First-principles data

Formula & Space group & System & Method & Remark & Result \\
\hline
trigonal Rb$_2$NaRhCl$_6$ & No. 164 & - & mBEEF & doubtful: it includes the strain energy of another functional's geometry & formation energy per atom -1.71 eV/atom \\
monoclinic Hf$_3$SnSe$_8$ & No. 10 & two-dimensional crystal, 1 layer thick & rVV10 & - & cleaving energy 0.38 J m-2 \\
orthorhombic perovskite CaHfS$_3$(100) slab & - & 13.9 Å slab & DFT (PBEsol) & - & E$_{surf}$ 0.71 J m-2 \\
tetragonal Hf$_4$Mn$_2$Ir$_4$NiPtAl$_4$ & No. 121 & - & DFT (PBEsol) & - & formation energy per atom -0.78 eV/atom \\
orthorhombic Sr$_3$Pd & No. 63 & neutral vacant Pd site, cell size N$_{atoms}$ = 24 & MGGAC & - & average DOS within approximately ±0.4 eV of the Fermi level 0.793 states/eV per atom \\
orthorhombic Ti$_3$FeN(110) slab & No. 63 & 8.6 Å slab & optPBE-vdW & - & average DOS within approximately ±0.2 eV of the Fermi level 0.826 states/eV per atom \\
orthorhombic K$_2$CuVS$_4$ & No. 70 & As substituting for S, substitution level 1/16 & MS-PBEl & doubtful: it includes the strain energy of another functional's geometry & ΔE$_{sub}$ 2.12 eV \\
cubic RhCo$_2$ & No. 227 & neutral Rh antisite on the Co site, Co-rich environment, 24 atoms per supercell & optPBE-vdW & doubtful: it includes the strain energy of another functional's geometry & defect formation energy 0.88 eV \\
Rb2AgAsS4 & P-1 & P substituting for S (site 3 of 4), 1 in 16 & hybrid DFT (HSE06) & - & lattice parameter a 6.866 angstrom; lattice parameter b 7.067 angstrom; unit-cell edge length c 11.31 angstrom; mean distance between the dopant and its 2 nearest neighbours 2.353 angstrom; change in cell volume per atom 0.288 % \\
orthorhombic Mg$_5$Y$_3$ & No. 65 & Zn substituting for Mg (site 3 of 3), substitution level 1/20 & r2SCAN+SOC & doubtful: it includes the strain energy of another functional's geometry & ΔE$_{sub}$ -0.41 eV \\
tetragonal La$_2$Pd$_3$TiGe$_4$ & No. 115 & neutral Pd antisite on the Ge site (site 1 of 3), cell size N$_{atoms}$ = 30 & MS1 & - & average DOS within approximately ±0.4 eV of the Fermi level 0.511 states/eV per atom \\
Cu$_2$GeTe$_3$ & - & (010) thin film, ~13 Å thick, outermost Te replaced by Se & DFT (PBEsol) & - & work function φ 4.69 eV \\
tetragonal PdFeOTe(101) slab & No. 129 & 7.0 Å slab & DFT (PBEsol) & - & average DOS within approximately ±0.2 eV of the Fermi level 0.808 states/eV per atom; spin polarisation in the vicinity of the Fermi level -44.97 %; maximum local spin moment 3.148 μB \\
orthorhombic TiSiO$_4$(010) slab & No. 65 & 9.4 Å slab & DFT (r2SCAN) & - & E$_{surf}$ 1.42 J m-2 \\
hexagonal Mn$_3$Fe$_2$Ge$_3$ & No. 193 & Mo substituting for Fe, substitution level 1/8 & DFT (PBEsol) & - & ΔE$_{sub}$ 0.72 eV \\
trigonal CoAl$_6$Ge$_2$ & No. 157 & neutral vacant Ge site, 27-atom simulation cell, with respect to the elemental phases & DFT (PBEsol) & doubtful & defect formation energy 1.41 eV \\